Computed values

1. Ca3Cu11 (space group Immm): r2SCAN resistivity times mean free path along worst axis 18.4 ×10⁻¹⁶ Ω m²